DFT results

| Compound | Symmetry | Case | Method | Remark | Result |
|---|---|---|---|---|---|
| cubic hafnium(IV) nitride | I-43d, no. 220 | Au_Hf, 1 in 12 | r²SCAN | - | computed gap between filled and empty levels 0.000 eV |
| HfN4Y2Zr | P2/m, no. 10 | V_Y[0] (site 1 of 2), 64-atom cell | r²SCAN+SOC | doubtful | density of states within about 0.4 eV of the Fermi level 0.189 states/eV per atom |
| Al2CuNi | Fm-3m, no. 225 | - | PET-OMat-S (machine-learned potential) | - | formation energy -0.44 eV per atom |
| FeRh2Se4 | P-1, no. 2 | Cu_Fe, 1 in 4 | GGA-PBEsol | - | substitution energy 0.19 eV |
| AlB2LaO6 | R-3, no. 148 | S_O, 4.17% S | HSE | - | lattice constant a 4.815 Å; lattice constant c 16.12 Å; mean distance from the doped site to its nearest neighbour 1.802 Å; change in volume per atom 3.011 % |
| SnSi5C4Ge2 | Pm | neutral Si vacancy (site 2 of 5), 24-atom cell, from the pure elements | HSE | doubtful: it includes the strain energy of another functional's geometry | formation energy 0.01 eV |
| Ba2Nb3O12Pb2Ta | I4mm, no. 107 | - | r²SCAN | - | density of states within about 0.4 eV of the Fermi level 0.300 states/eV per atom; energy of mixing from BaPbTa2O6 and BaPbNb2O6 in the P4/mmm structure -5.720 meV/atom |
| Ag5Au6Ge | C2/m, no. 12 | (010) face, 4.3 Å film | HSE | doubtful: it includes the strain energy of another functional's geometry | surface energy 0.95 J/m² |
| ScHfCu | I4mm | - | GGA-PBEsol | - | formation energy -0.10 eV per atom |
| La3Pt2Zn4 | C2/m, no. 12 | La_i[0], 27-atom cell | HSE | - | density of states within about 0.4 eV of the Fermi level 0.596 states/eV per atom |
| Cd3S3TeZn | P3m1, no. 156 | Mn_Zn, 1 in 4 | r²SCAN | - | lattice constant a 4.192 Å; lattice constant c 13.81 Å; mean distance from the doped site to its 4 nearest neighbours 2.511 Å; change in volume per atom 0.566 % |
| L12 Rh3Ti | - | Lu_Ti, 25% Lu | HSE | - | density of states within about 0.4 eV of the Fermi level 0.614 states/eV per atom |
| hexagonal perovskite Ba5Nb4O15 | - | Ca_Nb (3-fold site), 1 in 4 | LDA+U | - | net spin moment of the cell 3 μB; largest spin moment on one atom 0.952 μB |
| Mg6SSeTe4 | Cm, no. 8 | - | LAK | doubtful: it includes the strain energy of another functional's geometry | energy of mixing from Mg3STe2 and Mg3SeTe2 in the Imm2 structure 0.528 meV/atom |
| Ru5W | P-62m, no. 189 | (10-10) face, 16.3 Å film | HSE | - | density of states within about 0.2 eV of the Fermi level 0.773 states/eV per atom |
| As3In8PSb4 | Pm, no. 6 | - | B1WC | - | computed gap between filled and empty levels 0.000 eV |
| C2NbSc | P6_3/mmc, no. 194 | - | BLYP | - | computed band gap 0.00 eV |
| AlB2-type magnesium diboride | - | (10-11) face, 6.3 Å film | GGA-PBEsol | - | density of states within about 0.2 eV of the Fermi level 0.389 states/eV per atom |
| Ge2TaV2Zr | P4mm, no. 99 | Zr_i[0], 24-atom cell | mBEEF | - | density of states within about 0.4 eV of the Fermi level 0.563 states/eV per atom |
| S4Sc8Se3 | C2/m, no. 12 | - | r²SCAN | - | density of states within about 0.4 eV of the Fermi level 0.514 states/eV per atom |
| Al3Ni2Pd | P4/mmm, no. 123 | (101) face, 13.8 Å film | GGA-PBEsol | - | density of states within about 0.2 eV of the Fermi level 0.461 states/eV per atom |
| Mn2NPY | Cmcm, no. 63 | (100) face, 3.6 Å film | DFT-LDA | doubtful: it includes the strain energy of another functional's geometry | surface energy 2.43 J/m² |
| NbRh | P4/mmm, no. 123 | Na_Rh, 1 in 16 | r²SCAN | - | density of states within about 0.4 eV of the Fermi level 0.791 states/eV per atom |
| Ca2Ga2O5 | Ima2 | C substituting for O (4-fold site), 1 in 20 | r²SCAN+rVV10 | - | net spin moment of the cell 2 μB; largest spin moment on one atom 1.099 μB |